DFT results

Within r²SCAN+U, Co1 O6 Si2 Zn1 (space group C2/c, No. 15) is found to have a volume of 11.0 Å³ per atom.